Simulation summary

Within rev-vdW-DF2, a 2D slab of ruthenium iron chloride RuFeCl6 (space group R3, no. 146) (1-layer) is found to have a work function of 6.4 eV.

A thin (100)-oriented layer of NbWGe2Si2 (ca. 12 Å thick, in the ordered crystal's own setting, outermost Ge sites occupied by Pt) was studied in r2SCAN, where its work function equals 4.8 eV.

Within PBE+D3(BJ), a 2D slab of Td-tantalum iridium telluride (1-layer) is found to have a work function of 4.4 eV.

Within r2SCAN, the (100) facet of Ti-W compound TiW3 (space group C2/m, no. 12) (8.9 Å thick film) is found to have a work function of 4.8 eV.

Within PBEsol, the (11-20) facet of titanium aluminide (space group P-6m2, no. 187) (8.5 Å thick film) is found to have a work function of 3.4 eV.

Within r2SCAN, the (010) facet of iron nickel boride FeNiB2 (space group Pmn2_1, no. 31) (15.6 Å thick film) (remark: doubtful) is found to have a work function of 4.4 eV.

The (100) facet of Nb2AsP (space group Imm2, no. 44) (5.0 Å thick film) was studied in LDA, where its work function equals 4.8 eV.

Within LDA, the (001) surface of C11b NbSi2 (space group I4/mmm) (12.2 Å film) is found to have a work function of 4.4 eV. Experiment gives NbSi2 (P6222) a work function of 4.34 eV.

Within PBE+D3, a thin (100)-oriented layer of calcium diazenide (thickness ~9 Å, Sr replacing the outermost Ca atoms) is found to have a work function of 2.2 eV.

Within PBE, the (001) facet of titanium cobalt silicide TiCoSi (space group Pnma, no. 62) (13.8 Å thick film) is found to have a work function of 3.7 eV.

The (11-20) facet of LiNiSSe (space group P3m1, no. 156) (3.5 Å thick film) was studied in PBE, where its work function equals 5.5 eV.

Within r2SCAN, the (010) facet of V-W compound VW3 (space group Cmmm, no. 65) (11.1 Å thick film) is found to have a work function of 4.9 eV.

The (010) facet of Ni2GeSi (space group P2_1/m, no. 11) (6.8 Å thick film) was studied in PW91, where its work function equals 4.7 eV.

The (100) facet of TiSi2-type titanium digermanide (4.9 Å thick film) was studied in LDA, where its work function equals 4.9 eV.

Within rev-vdW-DF2, the (100) facet of niobium arsenide (space group I4_1md, no. 109) (3.4 Å thick film) is found to have a work function of 5.0 eV.

Within LDA, a thin (0001)-oriented layer of nickel (thickness ~8 Å, Cu replacing the outermost Ni atoms) is found to have a work function of 5.3 eV.